Simulation summary

| formula | space group | case | theory | remark | result |
|---|---|---|---|---|---|
| MoO6W | P4/mmm, tetragonal | at p = 5 GPa | SCAN | - | theoretical smallest direct gap 0.528 eV |
| NiW2 | I4/mmm, tetragonal | - | PBEsol | - | volume per atom 14.1 Å³/atom |
| PZT 50/50 (Pb2ZrTiO6) | P4mm, tetragonal | - | revTPSS | - | volume per atom 13.6 Å³/atom |
| In2N3Y | P-3m1, trigonal | - | PBE | - | lowest zone-centre optic mode frequency (negative when imaginary) 92.72 cm^-1 |
| Al6CoCu2 | P-3m1, trigonal | - | PET-OMat-S (machine-learned potential) | - | lowest zone-centre optic mode frequency (negative when imaginary) 86.26 cm^-1 |
| CaCH2O3Cl | C2/m | -2% biaxial strain in the (001) plane | r2SCAN | - | E_strain 5.225 meV/atom; mean in-plane normal stress in the tension-positive convention -3.288 GPa |
| ZnH2O2 | - | sheet | HSE06@PBE | - | ionisation energy 5.64 eV |
| CuFeNdSi3 | P-6m2, hexagonal | constrained to the NdFeAuSi3 lattice | PBE | - | magnetization M 0.54 Bohr magnetons per atom |
| N2O3Zr3 | Cmc2_1, orthorhombic | -2.25% (001) biaxial strain, out-of-plane dimension fixed | PBE | doubtful | directional harmonic mean hole mass ⟨1/mh*⟩⁻¹ 1.782 m₀ |
| WP2 | Cmc21 | - | PBEsol | - | density of states within about 0.2 eV of the Fermi energy 0.180 states/eV per atom |
| GaAlBN3 | P3m1 | - | GW (G0W0 from PBE) | - | theoretical smallest direct gap 4.580 eV |
| Co3NbRu2 | P3m1, trigonal | - | PBEsol | - | magnetization M 0.52 Bohr magnetons per atom |
| Al4AsP3 | I-42m, tetragonal | - | HSE06@PBE | - | theoretical band gap Eg 2.10 eV |
| AlN2Y | Cm, monoclinic | constrained to the InAlN2 lattice | HSEsol | - | theoretical band gap Eg 2.83 eV |
| FH2La | P6/mmm, hexagonal | uniaxial strain ∥ [11-20]: -3% | WC | - | E_strain 4.899 meV/atom; uniaxial stress (tension positive) -3.115 GPa |
| Ga4In | P4/nbm, tetragonal | - | MACE-MPA-0 (machine-learned potential) | doubtful: it relaxed to a cell whose proportions differ from the given one's by over 8% | volume per atom 21.7 Å³/atom |
| Br6CdCs2Pb | Fm-3m, cubic | - | HSE06 | - | theoretical smallest direct gap 3.495 eV |
| F4MgZn | Cmmm, orthorhombic | shear strain of +3% between the [010] and [001] directions | HSE06@PBE | - | theoretical band gap Eg 7.29 eV |
| Br5Cr2I | - | two-dimensional structure, both in-plane lattice constants changed by -1% | PBEsol | - | theoretical band gap Eg 1.41 eV |
| CoO2Zn | Cm, monoclinic | - | PBEsol | doubtful | density of states within about 0.4 eV of the Fermi energy 0.361 states/eV per atom |
| La2O6PbTi | R-3, rhombohedral | - | PBE+U | - | electron effective mass 2.79 m₀ |
| HgTe2Zn | P3m1, trigonal | uniaxial strain ∥ [0001]: +0.5% | PBE | without LO-TO splitting | highest phonon wavenumber at q = 0 (without LO–TO splitting) 174 cm^-1 |
| CPbSiSn | Pmm2, orthorhombic | uniaxial strain ∥ [010]: +1% | LDA | - | density of states within about 0.2 eV of the Fermi energy 0.277 states/eV per atom; Fermi-surface average of vF 8.666 10⁵ m/s |
| Ge3O8Sn | Cmmm, orthorhombic | uniaxial strain ∥ [010]: -2.4% | rigid-ion Morse (force field) | - | E_strain 8.842 meV/atom; uniaxial stress (tension positive) -12.07 GPa |